First-principles data

Within PET-OMat-S (machine-learned potential), a neutral Se-on-Cu antisite in CsCuZnSe2 (Cmme) (30-atom cell, from the pure elements) is found to have a formation energy of 0.27 eV.
The (110) facet of Heusler AlFe₂Mn (Fm-3m) (6.0 Å film) was studied in vdW-DF-cx (remark: not the ground state), where its magnetic moment equals 1.02 μB per atom.
Within HSEsol, Cu substituting for Ru in Ru2Al3 (I4/mmm) (1 in 10) is found to have a density of states within about 0.4 eV of the Fermi level of 0.177 states/eV per atom.
monoclinic Hf₃WScY₂N₈ (C2/m) was studied in DFT-PBEsol, where its calculated band gap equals 0.00 eV.
The (10-10) surface of Ta2Fe3Ga (P63/mmc) (12.5 Å film) was studied in DFT-r2SCAN, where its mean distance to the nearest neighbour equals 2.508 Å, its distance between the film's outermost nuclei equals 11.45 Å and its shortest distance between two atoms equals 2.233 Å.
Within SevenNet-0 (machine-learned potential), a neutral Ag-on-Ti antisite in K2Ag2TiS4 (C222) (36-atom cell, from the pure elements) is found to have a formation energy of 5.78 eV.
Within DFT-PBEsol, neutral antisite In on the Ga sublattice (next to 4 Sb) in monoclinic Ga₃In₃AsSb₅ (Cm) (36-atom cell) is found to have a density of states within about 0.4 eV of the Fermi level of 0.081 states/eV per atom.
In at the Cd position in orthorhombic HgCd₂MgTe₄ (Amm2) (1 in 8) was studied in DFT-r2SCAN, where its lattice constant a equals 4.682 Å, its lattice constant b equals 9.225 Å, its lattice constant c equals 13.09 Å, its mean distance from the doped site to its 4 nearest neighbours equals 2.904 Å and its change in volume per atom equals 1.143 %.
Nb2GaC MAX phase (P63/mmc) was studied in DFT-r2SCAN, where its volume equals 14.5 Å³ per atom.
Within DFT-r2SCAN, CoPd5 (R32) is found to have a density of states within about 0.4 eV of the Fermi level of 1.089 states/eV per atom, a spin polarisation near the Fermi level of -40.74 % and a largest spin moment on one atom of 2.352 μB.
Within DFT-r2SCAN, the (001) facet of tetragonal BiZr (P4/nmm) (12.6 Å film) is found to have a surface energy of 0.18 J/m².
A neutral Au vacancy in Ni3Au2CuSn6 (P-3m1) (36-atom cell, from the pure elements) was studied in r2SCAN+rVV10, where its formation energy equals 1.21 eV.